We ran RPBE on a (100) slab of Ga6Mn5 in C2/m and found that its DFT-RPBE adsorption energy E_ads of H is -0.19 eV, its RPBE adsorption energy of OH is -0.08 eV and its RPBE-calculated ΔE_ads(H) − ΔE_ads(OH) is -0.11 eV.
When AlGeSe in R-3m is calculated with HSE, the calculated energy gap is 1.39 eV.